{"formula": "bare Ru(0001)", "case": "surface Ru atom (bonded to H and 9 Ru; level with the adsorbate-free surface's top heavy atom; one of 4 alike) beside reacted H2Se (split into Se (on Ru) and 2 × H (on Ru)), coverage 0.99 per nm²", "xc": "r²SCAN+rVV10", "remark": "other products may be lower", "Ru–H bond length [angstrom]": 1.91, "min. Ru-Ru bond distance [angstrom]": 2.58, "longest Ru–Ru bond length [angstrom]": 2.72}